{"formula": "a-InGaZnO4 (cooled at 270 K/ps) with interstitial O", "case": "at a site where it rests at charge 0 as a peroxide ion, with O bonded to Zn at 2.00 Å, In at 2.07 Å, Ga at 2.30 Å, and O bonded to Ga at 1.95 Å, In at 2.31 Å, In at 2.56 Å", "xc": "r2SCAN meta-GGA", "remark": "a learned potential made the glass; not checked against measurements, and a related check on crystals missed; the RPA puts such levels lower in energy; one site in one model; includes a lasting rearrangement of the glass", "transition level (2-/0) below Ec [eV]": 0.93}